## amorphous In-Ga oxide (In:Ga = 1:2), O atom (bonded to 1 In and 2 Ga; to 2 In and 2 Ga without the defect; 3.12 Å from the defect) at interstitial H (charge +1; as a hydroxyl; nearest metals Ga at 2.3 Å, In at 2.7 Å, Ga at 3.1 Å, In at 3.3 Å and Ga at 3.3 Å)
r²SCAN results
remark: such values missed their lab check; a learned potential made the glass
¹⁷O quadrupolar coupling constant C_Q: 3.24 MHz
asymmetry parameter η of the electric field gradient tensor: 0.12

## titanium (P63/mmc, no. 194), P interstitial migration, at the highest saddle for diffusion within the (001) plane, P next to 6 Ti, host Ti displaced off the lattice sites
r²SCAN results
ħω of P (softer of two modes perpendicular to the path, fixed host): 44 meV
ħω of P (stiffer of two modes perpendicular to the path, fixed host): 56 meV

## amorphous In-Ga oxide (In:Ga = 1:1), Ga atom (neighbours O at 1.81, 1.82 and 1.83 Å; H at 1.74 Å; nearest metal Ga at 2.90 Å; 1.74 Å from the defect) at an O vacancy holding one H (charge +1; as H on metal; the missing O was bonded to 1 In and 2 Ga; nearest metals Ga at 1.9 Å, Ga at 1.9 Å, In at 2.4 Å, In at 3.4 Å and Ga at 3.5 Å)
r²SCAN results
remark: not checked against measurements; a learned potential made the glass; without the cell's charged background, about 0.2 eV higher per unit of positive charge; with the core hole its sign may differ
ΔEB(Ga 1s, initial state) with respect to the pristine-film Ga average: 0.57 eV
defect-induced initial-state shift in the Ga 1s binding energy of the same atom: 0.69 eV

## indium gallium zinc oxide (R3m, no. 160), Zn-site Fe, ordered model, charge +1, 5 unpaired electrons, no free-carrier scattering, 1e20 defects/cm³
PBEsol (partly with r2SCAN force constants) + T-matrix and Boltzmann transport results
remark: the same calculation in r2SCAN missed its lab check on dopants that give free carriers; leaves out scattering by the defect's spin or reorientation; the real, disordered material conducts heat much less well
average inverse relaxation time for phonon-defect scattering at 1.5 THz (mass term only): 0.013 ns⁻¹

## an extra O atom in amorphous Ru80P20, in one cell, at the most stable site, with nearby atoms Ru 1.99, Ru 2.02, Ru 2.03, Ru 2.08 Å away, without zero-point energy
r²SCAN results
remark: not checked against measurements; a learned potential made the glass
ΔE_sol per atom from triplet O2(g) at the lowest-energy site: -0.88 eV

## 5-atom Nb cluster on the bare GaAs(110) surface, unreacted with the surface
r2SCAN+rVV10 results
remark: this method missed its lab check; an atom lies within the surface; rests on an intact structure that is metastable against reacting with the surface; the flat form isn't level
energy of the heaped or upright form relative to the flat-lying form: -0.78 eV

## 4H-SiC (P63mc), Mg on Si's site next to Sc on Si's site, 4H polytype, charge +1, spin 2, on the hexagonal site of Si and the quasi-cubic site of Si, about Cs symmetry, nucleus: C with 3 Si at 1.85 to 1.87 Å and 1 Mg at 2.12 Å, 5.84 Å from the atom with the most spin, mean of 2 alike
r2SCAN on HSE06 geometries results
remark: the ground state is unsure; in a test radical the isotropic part was over 25% off the all-electron value
isotropic ¹³C hyperfine coupling constant: 17.2 MHz
b(¹³C) (where A∥ = a + 2b): 10.9 MHz

## adsorbed Cl atom on the Si-terminated Mo3Si(110) surface precovered with 11.8 O atoms/nm², 1.35 nm² cell
rev-vdW-DF2 results
remark: this method missed its lab check on clean surfaces; the surface itself rearranges; the layer has a lower arrangement that the search missed
E_ads (negative if bound): -3.43 eV